vanadyl molybdate, nanosheet, +1% in-plane uniaxial strain perpendicular to the shortest lattice vector / DFT (PBEsol) / D(E) averaged from about 0.2 eV below to about 0.2 eV above EF: 0.223 states/eV per atom / spin polarization near EF: 25.36 % / strain-induced change in total energy: 0.406 meV per atom / 2D uniaxial stress σ (positive in tension): 0.551 N/m
ScCrH2 (space group Pmmm) / DFT (r2SCAN) / D(E) averaged from about 0.2 eV below to about 0.2 eV above EF: 0.288 states/eV per atom / average Fermi velocity: 3.770 10⁵ m/s / spin polarization near EF: -7.47 % / largest local spin magnetic moment μ_spin: 2.093 μB
ordered NiGe₀.₂₅Si₀.₇₅ (space group No. 38) / MS2 / D(E) averaged from about 0.2 eV below to about 0.2 eV above EF: 0.276 states/eV per atom
TiTa2NbC4 (space group R3m), +1% biaxial strain in the (0001) plane / rev-vdW-DF2 / D(E) averaged from about 0.2 eV below to about 0.2 eV above EF: 0.318 states/eV per atom